First-principles data

At the r²SCAN+rVV10 level, an excess electron self-trapped as a small polaron in Na2SiO2(OH)2·4H2O in P-1, No. 2 (remark: no self-trapped carrier was found) shows a trapping energy E_trap of 0.00 eV.

According to r²SCAN with HSE06 band edges, a native selenium interstitial in TmAgSe2 in P212121, No. 19 has a zero-phonon transition energy for hole capture by the q = -2 defect of 1.11 eV, a relaxation energy for hole capture in charge state -2 of 0.64 eV, an average phonon energy for hole capture in charge state -2 of 11 meV, a lower bound on the electron–phonon coupling strength (Huang–Rhys S) for hole capture at defect charge -2 of 59.4, a ΔE_b (classical, nonradiative hole capture, q = -2) of 0.09 eV and a free-to-bound emission peak (radiative hole capture, initial q = -2) of 0.47 eV.